First-principles data

r2SCAN meta-GGA predicts that the Hf-Ru-Ga compound Hf3Ru4Ga in R-3m has a 5d-projected local density of states at the Fermi level per eV per hafnium atom of 0.34, a 4d-projected local density of states at the Fermi level per eV per ruthenium atom of 0.35, a 4s-projected local density of states at the Fermi level per eV per gallium atom of 0.082 and a 4p-projected local density of states at the Fermi level per eV per gallium atom of 0.31.
r2SCAN meta-GGA predicts that the Ir-Al compound Ir5Al in Cmmm has a mean interband ε″ (800–2500 nm) of 63.
r2SCAN meta-GGA predicts that vanadium hydride (VH2) in I4/mmm has a σ_abs/V for a small spherical nanoparticle in water at λ = 400–700 nm of 18 μm²/μm³ and a σ_abs/V for a small spherical nanoparticle in water at λ = 700–1350 nm of 4.0 μm²/μm³.
r²SCAN+rVV10 predicts that AuTeO4 in Cmmm has an average Bader volume per Au atom of 17.9 Å3, an average Bader volume per Te atom of 10.5 Å3 and an average Bader volume per O atom of 14.0 Å3.
r²SCAN+rVV10 gives BaYbCdSb2 in Cmc21 a 5d-projected local density of states at the Fermi level per eV per barium atom of 0.014, a 5d-projected local density of states at the Fermi level per eV per ytterbium atom of 0.012, a 4f-projected local density of states at the Fermi level per eV per ytterbium atom of 1.26, a 4d-projected local density of states at the Fermi level per eV per cadmium atom of 0.00, a 5s-projected local density of states at the Fermi level per eV per antimony atom of 0.00 and a 5p-projected local density of states at the Fermi level per eV per antimony atom of 0.011.
r²SCAN+U predicts that strontium lanthanum iron oxide (Sr3LaFe2O8) in Amm2 has an elastic stiffness C44 of 78.5 GPa, an elastic stiffness C55 of 77.4 GPa and an elastic stiffness C66 of 76.5 GPa.
r2SCAN meta-GGA predicts that SnBe2SiP4 in I-4 has a modulus of elasticity in shear of 63.5 GPa, an E-modulus of 154 GPa, a lateral contraction ratio ν of 0.21, a density ρ of 3.29 g/cc, a hydrostatic bulk modulus of 88.1 GPa and a universal elastic anisotropy index of 0.28.
r²SCAN+rVV10 predicts that potassium sodium hafnium telluride (KNaHfTe3) in C2/m has an energy above the ground-state hull of 5 meV atom⁻¹, an energy of cohesion of 3.85 eV per atom, a density ρ of 5.42 g/cc and a formation energy with SOC of -1.132 eV per atom.
r2SCAN meta-GGA gives Ti2Ag5 in I4/mmm a distance between nearest titanium atoms of 2.79 angstrom and a distance between nearest silver atoms of 2.89 angstrom.
r²SCAN+rVV10 predicts that mercury niobium chloride (Hg2NbCl5) in I4mm has an average Bader volume per Hg atom of 32.7 Å3, an average Bader volume per Nb atom of 12.4 Å3 and an average Bader volume per Cl atom of 29.7 Å3.
r²SCAN+rVV10 predicts that ScAgSrTe2Se in Cmcm has a rate of change of the band gap with pressure of -45.7 meV/GPa, a theoretical slope of E_g versus the natural logarithm of volume of 2.24 eV, a theoretical direct-gap volume deformation potential a_V of 1.74 eV and a hydrostatic bulk modulus of 49.1 GPa.
r2SCAN meta-GGA gives the Li-Pt-Cu compound Li6Pt2Cu in R-3m a Cu quadrupolar coupling constant C_Q (absolute value) of 38.8 MHz and a frequency of the uppermost Cu NQR line of 19.4 MHz.
r2SCAN meta-GGA gives lithium beryllium hydride (Li4BeH6) in Cc a mean net atomic charge of Li from Bader analysis of 0.88 e, a mean net atomic charge of Be from Bader analysis of 1.62 e and a mean net atomic charge of H from Bader analysis of -0.86 e.
r2SCAN meta-GGA predicts that Nb6AlSn in Amm2 has a plasma frequency of 2.84 eV, a root-mean-square Fermi velocity of 3.32 ×10⁵ m/s, a bulk resistivity × electron mean free path of 21.9 ×10⁻¹⁶ Ω m², a ħω_p,min of 2.25 eV, a largest principal plasma frequency of 3.37 eV and an electrical resistivity times electron mean free path (ρ·λ) for transport along the best axis of 16.0 ×10⁻¹⁶ Ω m².
r²SCAN+rVV10 predicts that cesium rubidium magnesium chloride (CsRb2MgCl5) in Immm has a CBM effective mass of 0.47 mₑ.
r2SCAN meta-GGA gives the Ni-Rh compound Ni3Rh2 in R-3m a ρλ along the worst axis of 8.82 ×10⁻¹⁶ Ω m² and a degree of transport spin polarisation of 18 %.